Simulation summary

With mBEEF, we obtain for SnGeO4 in Cmmm an electron effective mass m* of 0.22 m_0. With v2-sregTM, we obtain for O₅Sc₂Sr₂ in #123 an electron effective mass m* of 0.76 m_0. Calculations on AsCl₅ (arsenic(V) chloride) in #194 with HSE06+D3 yield an electron effective mass m* of 0.58 m_0. Calculations on α-strontium metasilicate in #15 (biaxial ε∥ = -0.5%, (010) plane) with PBEsol yield an electron effective mass m* of 0.45 m_0.